[PBE+D3(BJ)] PbHgSe2 (space group R3m), on the lattice of PbHgTe2: average nearest-neighbour interatomic distance = 2.797 angstrom, average of the 3 shortest interatomic distances from the Se site = 2.797 angstrom
[PBE] MoSe2, sheet, +3% biaxial strain in its plane: average nearest-neighbour interatomic distance = 2.565 angstrom, thickness between the outermost atoms = 3.275 angstrom, shortest Mo–X distance (X in the first shell) = 2.565 angstrom, largest Mo–ligand distance in the first coordination shell = 2.565 angstrom